{"compound": "a-InGaZnO₄ (cooling rate 270 K/ps)", "system": "H atom (of a hydroxyl; nearest O at 0.991 and 1.71 Å; its O has Zn at 1.94 Å (which has 4 O), Ga at 2.13 Å (5 O), In at 2.39 Å (6 O)) at interstitial H (charge -1; as a hydroxyl; nearest metals Zn at 2.1 Å, Ga at 2.3 Å, Ga at 2.5 Å, In at 2.9 Å and In at 3.2 Å)", "method": "HSE06 on r²SCAN geometries", "remark": "such values missed their lab check, which had only other elements; a learned potential made the glass; metals trap two of the electrons, and in HSE06 such forms are almost never as stable as charge +1; includes a lasting rearrangement of the glass", "quadrupole coupling C_Q of ²H [MHz]": 0.214, "field-gradient asymmetry η": 0.12}
{"compound": "amorphous In-Ga-Zn oxide (In:Ga:Zn = 2:3:1)", "system": "H atom (neighbours Ga at 1.54 Å (which has 3 O); nearest O at 2.48 and 2.61 Å) at an O vacancy holding one H (charge -1; as H on metal; the missing O was bonded to 1 In and 2 Ga; nearest metals Ga at 1.8 Å, Ga at 1.8 Å, In at 2.1 Å, Ga at 3.6 Å and Ga at 3.6 Å)", "method": "r2SCAN", "remark": "such values missed their lab check, which had only other elements; a learned potential made the glass; it may ionize in a larger cell; metals trap two of the electrons, and in HSE06 such forms are almost never as stable as charge +1", "quadrupole coupling C_Q of ²H [MHz]": 0.080, "field-gradient asymmetry η": 0.11}
{"compound": "a-In–Ga–Zn–O with cation ratio In:Ga:Zn = 2:2:1", "system": "H atom (of a hydroxyl; nearest O at 0.997 and 1.73 Å; its O has Ga at 1.87 Å (which has 4 O), Ga at 2.05 Å (5 O)) at interstitial H (charge +1; as a hydroxyl; nearest metals Ga at 2.2 Å, Ga at 2.5 Å, Ga at 2.7 Å, In at 2.8 Å and Ga at 3.3 Å)", "method": "r2SCAN", "remark": "such values missed their lab check, which had only other elements; a learned potential made the glass", "quadrupole coupling C_Q of ²H [MHz]": 0.205, "field-gradient asymmetry η": 0.08}
{"compound": "amorphous indium zinc oxide with an atomic In:Zn ratio of 1:3", "system": "H atom (of a hydroxyl; nearest O at 0.985 and 1.86 Å; its O has Zn at 2.05 Å (which has 4 O), Zn at 2.06 Å (4 O), Zn at 2.08 Å (5 O)) at interstitial H (charge +1; as a hydroxyl; nearest metals Zn at 2.5 Å, Zn at 2.5 Å, Zn at 2.6 Å, Zn at 2.6 Å and Zn at 2.6 Å)", "method": "r2SCAN", "remark": "such values missed their lab check, which had only other elements; a learned potential made the glass; includes a lasting rearrangement of the glass", "quadrupole coupling C_Q of ²H [MHz]": 0.235, "field-gradient asymmetry η": 0.07}
{"compound": "a-In–Ga–Zn–O with cation ratio In:Ga:Zn = 3:2:1", "system": "H atom (neighbours In at 1.74 Å (which has 5 O), In at 2.00 Å (6 O); nearest O at 2.13 and 2.57 Å) at interstitial H (charge -1; as H on metal; nearest metals In at 1.7 Å, In at 2.0 Å, Ga at 2.6 Å, Ga at 2.7 Å and Ga at 3.5 Å)", "method": "LAK on r²SCAN geometries", "remark": "such values missed their lab check, which had only other elements; a learned potential made the glass; usually not the lowest form at this charge", "quadrupole coupling C_Q of ²H [MHz]": 0.068, "field-gradient asymmetry η": 0.34}
{"compound": "a-In–Ga–Zn–O with cation ratio In:Ga:Zn = 2:1:1", "system": "H atom (of a hydroxyl; nearest O at 1.007 and 1.58 Å; its O has Ga at 1.87 Å (which has 4 O), Ga at 1.94 Å (6 O)) at interstitial H (charge +1; as a hydroxyl; nearest metals Ga at 2.3 Å, In at 2.4 Å, Ga at 2.5 Å, Ga at 2.8 Å and In at 3.0 Å)", "method": "r2SCAN", "remark": "such values missed their lab check, which had only other elements; a learned potential made the glass", "quadrupole coupling C_Q of ²H [MHz]": 0.171, "field-gradient asymmetry η": 0.13}
{"compound": "amorphous indium gallium oxide with an atomic In:Ga ratio of 3:1", "system": "H atom (neighbours Ga at 1.62 Å (which has 3 O), In at 2.01 Å (5 O); nearest O at 2.75 and 2.76 Å) at an O vacancy holding one H (charge +1; as H on metal; the missing O was bonded to 1 In and 2 Ga; nearest metals Ga at 1.7 Å, In at 2.2 Å, Ga at 2.4 Å, Ga at 2.7 Å and Ga at 3.5 Å)", "method": "LAK on r²SCAN geometries", "remark": "such values missed their lab check, which had only other elements; a learned potential made the glass", "quadrupole coupling C_Q of ²H [MHz]": 0.070, "field-gradient asymmetry η": 0.35}
{"compound": "Ga₂O₃ in the amorphous phase", "system": "H atom (neighbours Ga at 1.54 Å (which has 3 O); nearest O at 2.81 and 2.85 Å) at an O vacancy holding one H (charge +1; as H on metal; the missing O was bonded to 3 Ga; nearest metals Ga at 1.7 Å, Ga at 2.5 Å, Ga at 2.6 Å, Ga at 3.6 Å and Ga at 3.6 Å)", "method": "HSE06 on r²SCAN geometries", "remark": "such values missed their lab check, which had only other elements; a learned potential made the glass; includes a lasting rearrangement of the glass", "quadrupole coupling C_Q of ²H [MHz]": 0.079, "field-gradient asymmetry η": 0.03}
{"compound": "amorphous indium zinc oxide with an atomic In:Zn ratio of 1:1", "system": "H atom (neighbours Zn at 1.78 Å (which has 4 O), In at 1.93 Å (5 O), Zn at 2.01 Å (4 O); nearest O at 2.31 and 2.56 Å) at interstitial H (charge -1; as H on metal; nearest metals Zn at 1.8 Å, In at 1.9 Å, Zn at 2.0 Å, Zn at 3.0 Å and In at 3.1 Å)", "method": "r2SCAN", "remark": "such values missed their lab check, which had only other elements; a learned potential made the glass; it may ionize in a larger cell; usually not the lowest form at this charge", "quadrupole coupling C_Q of ²H [MHz]": 0.051, "field-gradient asymmetry η": 0.31}
{"compound": "amorphous indium gallium oxide with an atomic In:Ga ratio of 1:2", "system": "H atom (of a hydroxyl; nearest O at 1.016 and 1.58 Å; its O has Ga at 1.87 Å (which has 4 O), In at 2.17 Å (6 O)) at interstitial H (charge +1; as a hydroxyl; nearest metals Ga at 2.3 Å, In at 2.5 Å, Ga at 2.7 Å, Ga at 2.8 Å and In at 3.1 Å)", "method": "HSE06 on r²SCAN geometries", "remark": "such values missed their lab check, which had only other elements; a learned potential made the glass", "quadrupole coupling C_Q of ²H [MHz]": 0.161, "field-gradient asymmetry η": 0.14}
{"compound": "amorphous In-Ga-Zn oxide (In:Ga:Zn = 3:1:2)", "system": "H atom (of a hydroxyl; nearest O at 0.976 and 2.08 Å; its O has Zn at 2.08 Å (which has 5 O), In at 2.27 Å (6 O), In at 2.31 Å (4 O)) at interstitial H (charge -1; as a hydroxyl; nearest metals Zn at 2.3 Å, In at 2.4 Å, In at 2.7 Å, In at 2.8 Å and In at 3.0 Å)", "method": "LAK on r²SCAN geometries", "remark": "such values missed their lab check, which had only other elements; a learned potential made the glass; metals trap two of the electrons, and in HSE06 such forms are almost never as stable as charge +1; includes a lasting rearrangement of the glass", "quadrupole coupling C_Q of ²H [MHz]": 0.267, "field-gradient asymmetry η": 0.04}
{"compound": "a-In–Ga–Zn–O with cation ratio In:Ga:Zn = 2:1:2", "system": "H atom (neighbours In at 1.89 Å (which has 5 O), In at 1.94 Å (4 O); nearest O at 2.62 and 2.94 Å) at an O vacancy holding two H (charge 0; as two H on metals; the missing O was bonded to 2 In and 2 Zn; nearest metals In at 2.2 Å, In at 2.2 Å, Zn at 2.6 Å, Zn at 3.1 Å and In at 3.7 Å)", "method": "r2SCAN", "remark": "such values missed their lab check, which had only other elements; a learned potential made the glass", "quadrupole coupling C_Q of ²H [MHz]": 0.064, "field-gradient asymmetry η": 0.09}